CNH6F [R3m] was studied in r2SCAN+D3(BJ)+SOC, where its volume equals 8.2 A^3/atom.
Y3Sc2Ga2N7 [R-3m] was studied in GGA-PBEsol (remark: without LO-TO splitting), where its highest Γ-point phonon frequency equals 616 cm^-1.
ScInAl2N4 [P2/m] (P = 6 GPa) was studied in r²SCAN, where its lattice parameter along the a axis equals 5.214 angstrom, its cell length b equals 3.036 angstrom, its c equals 5.292 angstrom, its density equals 5.662 g/cc, its average distance from each atom to its closest neighbor equals 2.096 angstrom and its smallest first-neighbour distance of aluminum equals 2.052 angstrom.
PdAuNiSn2 [P3m1] (-0.5% biaxial strain in the (10-10) plane) was studied in SCAN, where its DOS near E_F (about ±0.2 eV) equals 0.380 states/eV per atom.
Within GGA-PBEsol, MgY4Se7 [Cm] (+3% uniaxial strain along [010]) is found to have an E_strained − E_unstrained of 7.101 meV/atom and a σ_uniaxial (tensile > 0) of 3.080 GPa.
Within r²SCAN, PbGe13 [I-4m2] (remark: without LO-TO splitting) is found to have a highest Γ-point phonon frequency of 286 cm^-1.
Sc3InAlN5 [Imm2] was studied in GGA-PBEsol, where its volume equals 10.9 A^3/atom.
boron monoselenide [R-3m] was studied in LDA, where its computed energy gap equals 1.63 eV.
NaAg3ZrSe4 [P-43m] ((111) in-plane biaxial strain of +2%) was studied in GGA-PBEsol, where its volume equals 27.1 A^3/atom.
KTlTeSe4 [Cm] (+1.6% biaxial strain in the (001) plane) was studied in r²SCAN, where its longest Tl bond length in the first coordination shell equals 3.917 angstrom and its strain perpendicular to the (001) plane equals -1.216 %.
Within GGA-PBEsol, Y6Ge3Se2S [C2/m] is found to have a volume of 23.5 A^3/atom.
ZrNi2Cu [I-4m2] was studied in EAM (force field), where its elastic tensor component C44 equals 53.47 GPa, its Poisson's ratio (Voigt–Reuss–Hill average) equals 0.390, its longitudinal sound speed in the polycrystalline material equals 4.320 km s⁻¹, its transverse elastic wave velocity in the polycrystal equals 1.838 km s⁻¹ and its Debye temperature from elastic constants equals 262.4 K.
Sn2HfO4 [P42/mbc] was studied in GGA-PBEsol, where its electron effective mass m* equals 0.45 m_0.
PtCoO2 [R-3m] (at 15 GPa) was studied in LDA, where its DOS near E_F (about ±0.2 eV) equals 0.156 states/eV per atom and its average v_F equals 6.629 10⁵ m/s.
Within LDA, orthorhombic tungsten phosphide (uniaxially strained by -1% along [100]) is found to have a DOS near E_F (about ±0.2 eV) of 0.406 states/eV per atom.
Within GGA-PBEsol, In2SSe2 [Imm2] is found to have a wavenumber of the lowest-lying optical phonon at the Brillouin zone centre (negative if imaginary) of 52.39 cm^-1.
PtAgCuAl3 [Pmm2] was studied in r²SCAN, where its volume equals 17.1 A^3/atom.
HfTa5N6 [P-6m2] was studied in PET-MAD-S 1.6 (machine-learned potential), where its volume equals 10.7 A^3/atom.
ScZnAsO [P4/nmm] was studied in PET-MAD-S 1.6 (machine-learned potential), where its bulk elastic modulus equals 84 GPa.
Pt2Al [Cmc21] was studied in HSE06, where its wavenumber of the lowest-lying optical phonon at the Brillouin zone centre (negative if imaginary) equals 32.88 cm^-1.
Sr6Bi3I2Br [C2/m] was studied in GGA-PBEsol (remark: doubtful), where its direction-averaged optical dielectric constant equals 7.649 and its long-wavelength refractive index n_∞ averaged over polarisation directions equals 2.766.
HfNiBi [F-43m] was studied in HSE06, where its computed energy gap equals 0.00 eV.
CsK4CuO2Se [P4/mmm] (uniaxially strained by -1.5% along [001]) was studied in r2SCAN+D3(BJ)-ATM, where its wavenumber of the lowest-lying optical phonon at the Brillouin zone centre (negative if imaginary) equals 52.69 cm^-1, its direction-averaged optical dielectric constant equals 3.220 and its long-wavelength refractive index n_∞ averaged over polarisation directions equals 1.794.
IrCu3 [Pmm2] was studied in optB88-vdW, where its formation energy equals 0.10 eV/atom.
ordered Mg0.5Hg0.5S [Pmc21] was studied in LDA, where its computed minimum direct band gap equals 1.217 eV.
Within GGA-PBEsol, Cd2Hg4TeS3Se2 [P1] is found to have a transverse elastic wave velocity in the polycrystal of 1.438 km s⁻¹ and a Debye temperature from elastic constants of 159.7 K.
Within r²SCAN, Ba6S5Te [C2/m] is found to have an average nearest-neighbor distance at the 6-coordinate Ba site of 3.270 angstrom.
Within HISS, ordered Ge0.25Si0.75 [P2/m] is found to have a computed energy gap of 0.98 eV.
K2LiYI6 [Fm-3m] was studied in r²SCAN, where its volume equals 42.1 A^3/atom.
Within r²SCAN, Lu2SiS [R-3m] (at the lattice parameters of Sc2SiS) (remark: without LO-TO splitting) is found to have a highest Γ-point phonon frequency of 387 cm^-1.
LaMgAuAg [R3m] was studied in MACE-MPA-0 (machine-learned potential), where its volume equals 24.1 A^3/atom.
Within HSE06, AgAcPH [P4/nmm] is found to have a computed energy gap of 0.48 eV.